DFT results

At the rev-vdW-DF2 level, ScInTe<sub>3</sub> (Cmc2<sub>1</sub>) shows a hole eff. mass (directional harmonic avg.) of 0.375 m₀.